With HISS, we obtain for Al on Zr's site near the interface of amorphous ZrO2 on amorphous Al2O3 (2.7 Å into the amorphous ZrO2 from interface 1, at a site bonded to 8 O, Fermi level at the VBM of amorphous ZrO2, against fcc Al and hcp Zr) (remark: one site in one model; a hybrid's energy for a metal is a doubtful reference; not checked against measurements) a ΔH_f (q = 0) of 4.72 eV. Calculations on the gas-phase reaction Hf(MeCp)2(CH3)2 + cyclo[NHSiH2NHSiH2] → Hf(NHSiH2NHSiH2CH3)(MeCp)2(CH3) (second reactant: a molecular model of a silazane ring of two Si; surface modeled: silicon nitride) with PBE0-D3(BJ)//ωB97X-D3(BJ) (remark: not checked against measurements; a structure keeps a stray imaginary mode) yield a singlet TS enthalpy relative to isolated reactants (T = 298 K) of 42.1 kJ/mol. With r2SCAN+rVV10, we obtain for a 2-atom Mo cluster on bare β-Si3N4(0001) (lowest form found, unreacted with the surface) (remark: this method missed its lab check; an atom lies within the surface; the intact adatom is only metastable; the surface is metastable, as it has a lower form) an energy gain per atom on clustering of isolated adatoms (positive if clustering is favourable) of 0.07 eV and a reaction energy for cluster(N) → cluster(N−1) + isolated adatom, all adsorbed of 0.14 eV. With RPBE//rev-vdW-DF2, we obtain for the bond-breaking step CH3CH2I* → CH2CH2I* + hydrogen adatom on molybdenum (110) with a preadsorbed C6H6 density of 1.7 nm⁻² (1.75 nm² cell) (remark: the clean surface's value is doubtful; the saddle is mainly another motion than the bond's breaking; a reactant or product has no intact minimum; the clean surface's cell may differ in width; further bonds break past the saddle) a coverage-induced shift of the transition-state energy from its clean-surface value, both relative to the gas phase of 0.27 eV. Calculations on a free-standing (111) film of 5 cation layers cut from cubic (Fm-3m) HfO2 (with 2 × (O replaced by NH) on each face per 44 Å² cell) with r2SCAN+rVV10 (remark: not checked against measurements; the film left that phase as it relaxed, and what it became depends on the search) yield a ⟨d_M–NH⟩ for surface μ_3-NH of 2.31 Å, an average net charge from Bader analysis of surface NH attached to 3 metal centers of -1.24 e, a mean bond distance from surface O to its 3 nearest-neighbor cations of 2.17 Å, an avg. Bader charge of surface O (CN = 3) of -1.35 e, a mean bond distance from surface O to its 4 nearest-neighbor cations of 2.19 Å and an avg. Bader charge of surface O (CN = 4) of -1.34 e. With G0W0@ωB97X-D3(BJ)//ωB97X-D3(BJ), we obtain for gaseous Co(CO)2(NO)(PH3) (name: dicarbonyl(nitrosyl)(phosphine)cobalt) (remark: not checked against measurements; spin-contaminated) a negative of the energy of occupied level 13 relative to vacuum, counted from the highest, degenerate levels grouped of 14.9 eV, a negative of the energy of occupied level 14 relative to vacuum, counted from the highest, degenerate levels grouped of 15.8 eV, a negative of the energy of occupied level 15 relative to vacuum, counted from the highest, degenerate levels grouped of 15.8 eV, a negative of the energy of occupied level 16 relative to vacuum, counted from the highest, degenerate levels grouped of 16.1 eV, a negative of the energy of occupied level 17 relative to vacuum, counted from the highest, degenerate levels grouped of 16.4 eV and a negative of the energy of occupied level 18 relative to vacuum, counted from the highest, degenerate levels grouped of 17.0 eV. With r2SCAN, we obtain for Rh migration by the vacancy mechanism in TaC [Fm-3m] (on C's site, paired with a vacancy of C, rich limits set by the pure elements or spontaneous vacancies, ignoring other compounds) (remark: this method missed its lab check; diffusion in real samples may be far faster) an activation energy of diffusion with equilibrium vacancies, Ta-rich of 2.99 eV and an activation energy of diffusion with equilibrium vacancies, C-rich of 3.62 eV. Calculations on a shorted capacitor of polar (Pca21) ZrO2 (001) between Ti-ended TiN(111) electrodes (8 cation planes thick, rock-salt TiN strained to fit the film, abrupt single-domain model, polarization counted from cubic fluorite, with 1 O removed for each outermost cation at its top interface, polarized toward the top interface) with r2SCAN+rVV10 (remark: not checked against measurements; a band edge is near the Fermi level in r2SCAN+rVV10, so carriers may spill into the film; the film became distorted at an interface) yield a mid-film out-of-plane polarization as a fraction of the bulk value of 82 %. Calculations on a single Au adatom at a B step (with a triangular microfacet) of Ti(0001) with transition-state theory on RPBE with PBEsol's prefactor (remark: the same calculation in r2SCAN+rVV10 missed its lab check on barriers; the prefactor is assumed, and may be tenfold off) yield a Γ_ex per path for step descent at 25 °C of 50000 s⁻¹, a Γ_ex per path for step descent at 100 °C of 1.6e+06 s⁻¹, a Γ_ex per path for step descent at 250 °C of 8.3e+07 s⁻¹ and a Γ_ex per path for step descent at 400 °C of 7.4e+08 s⁻¹. Calculations on a surface O atom (bonded to 2 Ti, and to Si of the adsorbate; 0.2 Å above the adsorbate-free surface's top heavy atom) beside reacted SiHCl3 (split into Cl2HSi (on O and Ti) and Cl (on Ti)) on clean (101)-oriented anatase-type TiO2 surface (coverage 0.86 per nm²) with r2SCAN on r2SCAN+rVV10 geometries (remark: other products may be lower) yield a Bader charge on O in the ground state of -1.47 e and a q_Bader(O) with the core hole (hole charge included) of -0.88 e. Calculations on CH3CH(CH3)NCHCH3(a) → CH3CH(CH3)NCCH3(a) + H(a) on the Al-terminated (10-11) face of Ni2Al3 with rev-vdW-DF2 yield a r(C···H) of the scissile bond in the transition structure of 1.56 Å, a ν‡ (magnitude of the imaginary frequency, fixed slab) of 715 cm^-1, a net adsorbate charge at the transition state from Bader analysis of -1.56 e and a change in forward activation energy on including zero-point energy of -0.15 eV. Calculations on the W(In)-V(In) complex in monoclinic InGaZnO4 (IGZO) [P2/m, No. 10] (Ga and Zn ordered in rows, charge -1, spin 1/2, on the In site with 6 O at a mean 2.19 Å and the In site with 6 O at a mean 2.19 Å, about C1 symmetry, nucleus: W with 6 O at 1.81 to 2.16 Å, part of the defect and with the most spin) with PBEsol on HSE06 geometries (remark: transition-metal guests' couplings missed their lab check; sensitive to the k-mesh; the orbital term is left out, and may be large; the isotropic part lacks core polarization) yield a ¹⁸³W anisotropic HFCC (A∥ − A_iso)/2 of -30.2 MHz.